First-principles data

Compound, Symmetry, Case, Theory, Remark, Result, observed
Ba1 Pd2 Sb2, -, "(100) slab, ca. 7 Å thick", optB88-vdW, -, electronic density of states near the Fermi level (within about 0.2 eV) 0.708 states/eV per atom, -
Al2 S1 Se1 Te1, Cc, -, r2SCAN meta-GGA, -, K0 27 GPa, -
Se6 Ti1 Zr2, -, "neutral antisite Ti on the Zr sublattice (Ti_Zr) in a sheet, cell size N_atoms = 36", HSE06 hybrid DFT, -, theoretical widest DOS gap near the Fermi level EF 0.862 eV; theoretical highest occupied to lowest unoccupied eigenvalue gap 0.862 eV, -
La3 Pt1 Te2, I4/mmm, "(100) facet, slab thickness = 8.9 Å", GGA-PBEsol, -, surface formation energy 0.82 J/m^2, -
Al3 Ga2 In1 P6, P-4m2, "neutral Ga interstitial (Ga_i), cell size N_atoms = 24", r²SCAN+D3(BJ)-ATM, doubtful, cell spin magnetic moment 0.250 μ_B; largest single-site spin moment (m_max) 0.032 μ_B, -
Ge4 O12 Ti1 Zr1, C2, "neutral vacancy on the Ge sublattice (V_Ge) (site 1 of 2), cell size N_atoms = 36", r2SCAN meta-GGA, -, average outward breathing displacement of the defect's nearest neighbours -0.276 Å; maximum atomic displacement in the host lattice 1.170 Å, -
Ca1 Ga1 Ge1 Rh2, P4/nmm, "(100) facet, slab thickness = 6.2 Å", GGA-PBEsol, -, vacuum work function 4.18 eV, -
Ca3 Sr4, I4/mmm, "(101) facet, slab thickness = 9.1 Å", r²SCAN+SOC, -, vacuum work function 2.60 eV, -
Tl2ZnSiTe4, I-42m, -, HSE06 hybrid DFT, -, mean atomic volume 31.4 Å³ per atom, -
MnCoAl, P4/nmm, -, N12, -, electronic density of states near the Fermi level (within about 0.4 eV) 0.964 states/eV per atom; spin polarisation of the electronic states near the Fermi level -30.42 %; largest single-site spin moment (m_max) 1.271 μ_B, -
Fe1 Pt3, P4/mmm, "Pt-site Si (Si_Pt) (site 2 of 2), 1/24 substitution", GGA-PBEsol, -, electronic density of states near the Fermi level (within about 0.4 eV) 0.872 states/eV per atom; spin polarisation of the electronic states near the Fermi level 1.45 %; cell spin magnetic moment 0.161 μ_B; largest single-site spin moment (m_max) 3.298 μ_B, -
Al6 Ni5 Pt1, P4/mmm, "neutral vacancy on the Al sublattice (V_Al) (site 3 of 3), cell size N_atoms = 48", HSE12s, -, electronic density of states near the Fermi level (within about 0.4 eV) 0.297 states/eV per atom, -
Co5 Mn1, P4/mmm, "(101) facet, slab thickness = 11.9 Å", r2SCAN meta-GGA, doubtful: it includes the strain energy of another functional's geometry, surface formation energy 2.42 J/m^2, -
Al4CO4, Cmc21, "Nb substituting for Al (site 3 of 3), 6.25% Nb", PBEsol+DMFT, -, largest paramagnetic-state d-shell local moment at long times 1.766 μ_B; maximum instantaneous local moment of a d shell 2.139 μ_B, -
Ag4 Bi1 Sn1, F-43m, "neutral vacancy on the Ag sublattice (V_Ag), cell size N_atoms = 24", r2SCAN meta-GGA, -, electronic density of states near the Fermi level (within about 0.4 eV) 0.350 states/eV per atom, -
Cl6 Cr1 Cs2 Pb1, I4/m, "Pb-site Ag (Ag_Pb), 1/4 substitution", AM05, -, electronic density of states near the Fermi level (within about 0.4 eV) 0.182 states/eV per atom; spin polarisation of the electronic states near the Fermi level 100 %; cell spin magnetic moment 15 μ_B; largest single-site spin moment (m_max) 3.406 μ_B, -
N3 V4, -, "(100) slab, thickness ≈ 8 Å, Nb substituted for the outermost V", BEEF-vdW, -, electronic density of states near the Fermi level (within about 0.2 eV) 0.699 states/eV per atom, -
stannite Cu2CdSnS4, I-42m, "Pb substituting for Sn, 1 in 4", HSE06 hybrid DFT, doubtful, theoretical widest DOS gap near the Fermi level EF 0.580 eV, "undoped Cu2CdSnS4 (stannite, I-42m): band gap 1.29 eV (direct)"
Fe4 Ga1 Ge1 Sn2, I4mm, -, GGA-PBEsol, -, calculated density 9.559 g/cm3; average nearest-neighbor distance 2.538 Å; lattice parameter a 4.190 Å; c 23.88 Å; average nearest-neighbor distance around Ga (CN = 8) 2.580 Å; average nearest-neighbor distance around Sn (CN = 8) 2.610 Å, -
Au1 Si2 Sr1 Zn1, I-4m2, "(100) facet, slab thickness = 8.5 Å", r²SCAN+SOC, -, vacuum work function 3.62 eV, -
Al1 K1 O6 Ti2, C2/c, "(100) facet, slab thickness = 8.4 Å", GGA-PBEsol, -, electron affinity 3.88 eV, -
MnCu2Ga, Fm-3m, -, r2SCAN meta-GGA, -, magnetization M 0.96 μB/atom, -
Ag6 Hf3 Ti1 Zr2, Cmm2, -, GGA-PBEsol, -, mean atomic volume 18.6 Å³ per atom, -
Au1 Cu1 Pt4, P4/mmm, "(101) facet, slab thickness = 10.7 Å", r2SCAN meta-GGA, -, surface formation energy 1.64 J/m^2, -
MoSi2-type Ti2Pd, I4/mmm, "Ti-site Re (Re_Ti), 1/18 substitution", GGA-PBEsol, -, electronic density of states near the Fermi level (within about 0.4 eV) 0.868 states/eV per atom, -
Ta2 Te6 W1, C2/m, -, rev-vdW-DF2, -, electronic density of states near the Fermi level (within about 0.4 eV) 0.354 states/eV per atom, -
Ca4 Se5 Y1, I4/m, -, DFT-LDA, -, electronic density of states near the Fermi level (within about 0.2 eV) 0.237 states/eV per atom, -
Mn1 Pt3 Si4 Sr2, P-4m2, -, GGA-PBEsol, -, K0 98 GPa, -
Al5 N6 Sc1, P-4m2, "neutral interstitial H (H_i), 48-atom cell, chemical potentials of the pure elements", HSE06 hybrid DFT, doubtful: it includes the strain energy of another functional's geometry, formation energy E_f 1.89 eV, -
Br6 Cs2 U1, Fm-3m, "(111) facet, slab thickness = 12.7 Å", HISS, -, magnetization M 0.22 μB/atom, -
Co1 Fe3 Pt4, P4/mmm, -, EAM (force field), -, frequency of the lowest Γ-point optical mode (negative values denote imaginary frequencies) 50.28 cm^-1, -
Cd3 Cs1 Li1 O4, Cm, "neutral vacancy on the Cd sublattice (V_Cd) (site 3 of 3), 27-atom cell, chemical potentials of the pure elements", HSE06 hybrid DFT, doubtful: it includes the strain energy of another functional's geometry, formation energy E_f 5.01 eV, -